With optB88-vdW//rev-vdW-DF2, we obtain for CH3CH(CH3)OH* dissociation to CH3CH(CH3)O* and H* on the Ru(0001) surface with 1.9 preadsorbed EtCp ligands per nm² (surface cell area 1.59 nm²) (remark: the same calculation in rev-vdW-DF2 missed its lab check on clean surfaces' barriers) a forward barrier Ea,fwd, referenced to the adsorbed reactant of 0.53 eV.

With RPBE//rev-vdW-DF2, we obtain for the reaction Mo((CH3)3CN)(N(CH3)2)2* → Mo((CH3)3CN)(N(CH3)2)* + N(CH3)2* on Mo(110) a forward barrier Ea,fwd, referenced to the adsorbed reactant of 0.90 eV.